- HfO$_2$ (polar orthorhombic Pca2₁) doped with Ca on 3.12% of the cation sublattice and charge-balanced by vacancies on 1.56% of O sites, ε = 0% (biaxial), (001) film, Hf$_{31}$CaO$_{63}$ SQS supercell, uniform P reversal, oxygen moving across the cation planes via a Pbcm structure: r2SCAN+rVV10 (remark: this method missed its lab check; real films switch at far lower fields) intrinsic coercive field from the path's steepest slope (forward) 18.5 MV/cm, intrinsic coercive field from the path's steepest slope (backward) 18.5 MV/cm
- β-gallium oxide (C2/m, #12), Mn$_{\mathrm{Ga}}$ center, q = 0, S = 2, 6-coordinate Ga site, mean Ga–O distance 2.00 Å, near-C1 symmetry: DD-PBE0 on HSE06 geometries net spin on all the Ga atoms 0.03 electrons, net spin on all the Mn atoms 3.78 electrons, net spin on all the O atoms 0.19 electrons
- the reaction SiH3SiH2SiH2* → SiH3SiH2* + SiH2* on Ni-terminated δ-Ni2Si(100) (axes b < a < c): rev-vdW-DF2 (remark: this method missed its lab check; an adsorbate has partly split; only an estimate, as no saddle converged) activation barrier from the adsorbed reactant 0.64 eV
- CCC* → C2* + C* on Al/Co-terminated CoAl(110): harmonic transition-state theory on rev-vdW-DF2 (remark: this method missed its lab check on barriers; the program warned about an electronic state) log10 of the forward rate constant in s⁻¹ (200 °C) 0.1, log10 of the forward rate constant in s⁻¹ (300 °C) 2.3, log10 of the forward rate constant in s⁻¹ (400 °C) 3.8, log10 of the backward rate constant in s⁻¹ (300 °C, per site at unit coverages) 3.2
- interstitial metal atom, Rh, in a-SiN:H with hydrogen concentration of 20 at.%, total charge +1, sample mean over the set of cells: r2SCAN meta-GGA (remark: not checked against measurements; the glass is a bond-switching model; a lower path may be missing; a saddle is unconfirmed) barrier to migrate 10 Å from its lowest site 3.10 eV
- CH$_2$N(a) → CH$_2$(a) + N(a) on the Al-terminated (110) face of Al$_3$Ti: r2SCAN+rVV10//rev-vdW-DF2 (remark: the same calculation in rev-vdW-DF2 missed its lab check) activation barrier from the adsorbed reactant 1.17 eV
- vapor-phase abstraction reaction of VCl$_4$ with hydrogen atoms producing VCl$_3$ and HCl: transition-state theory with Eckart tunneling on PW6B95-D3(BJ)//ωB97X-D3(BJ) (remark: not checked against measurements) log10 of the rate constant in cm³ molecule⁻¹ s⁻¹ (100 °C, high-pressure limit) -11.0, log10 of the rate constant in cm³ molecule⁻¹ s⁻¹ (200 °C, high-pressure limit) -10.8, log10 of the rate constant in cm³ molecule⁻¹ s⁻¹ (300 °C, high-pressure limit) -10.6, log10 of the rate constant in cm³ molecule⁻¹ s⁻¹ (400 °C, high-pressure limit) -10.5
- TiN (100), bare, reaction Ru(EtCp)(dmpd) → Ru(EtCp)* + dmpd* (Ru(EtCp)(dmpd) = (2,4-dimethylpentadienyl)(ethylcyclopentadienyl)ruthenium) at a full inhibitor layer of aniline (bound by aniline → C6H6N* + ½ H2; 4.5 per nm²), less one molecule per cell,, 1.78 nm² supercell: r2SCAN+rVV10 (remark: not checked against measurements; a structure isn't fully relaxed; from a constrained structure, not a true saddle; its electronic state is in doubt; the inhibitors move aside, over an unknown barrier) activation barrier (from the adsorbed state) 4.33 eV
- Cl on O's site in amorphous In-Ga-Zn oxide (In:Ga:Zn = 1:4:1), at an O site originally bonded to Ga at 1.90 Å, Ga at 1.90 Å, Ga at 1.92 Å: HSE06 hybrid DFT (remark: a learned potential made the glass; not checked against measurements; one site in one model; may include the glass's own relaxation; includes a lasting rearrangement of the glass) transition level below conduction band (+1/-1) -0.23 eV
- α-aluminum fluoride (R$\bar{3}$c, #167), Ru$_{\mathrm{Al}}$ center: G0W0@r2SCAN + r2SCAN relaxation energies (remark: less sure for a partly filled d or f shell; the host's gap may be too narrow; not converged with the cell's size; not checked against measurements) transition level above valence band (0/-1) 8.84 eV
- Br-loss channel forming MoO$_2$Cl⁻ in DEA to gaseous MoO$_2$ClBr: PBE0-D3(BJ)//ωB97X-D3(BJ) (remark: not checked against measurements; a ground state's spin is unsure) thermochemical threshold energy at 0 K 1.13 eV
- a-InGaZnO (In:Ga:Zn = 3:1:2), Ga atom (bonded to 5 O; 2.44 Å from the defect) at interstitial H (charge -1; as a hydroxyl; nearest metals Ga at 2.4 Å, In at 2.6 Å, Zn at 2.7 Å, In at 2.7 Å and In at 2.9 Å): LAK on r2SCAN geometries (remark: such values missed their lab check; a learned potential made the glass; metals trap two of the electrons, and in HSE06 such forms are almost never as stable as charge +1; includes a lasting rearrangement of the glass) quadrupole coupling C_Q of ⁷¹Ga -32.1 MHz